Simulation summary

entrance-channel complex of the gas-phase ScBr<sub>3</sub> + GeH<sub>3</sub> → ScBr<sub>2</sub> + GeH<sub>3</sub>Br abstraction, doublet | ωB97X-D3(BJ) | distance between the Sc and Br atoms whose bond is broken in the reaction: 2.43 Å | Sc-Br MBO (bond broken on reaction): 1.06 | Ge–Br distance (bond formed in the reaction): 3.66 Å | Mayer bond order of the Ge–Br bond formed in the reaction: 0.00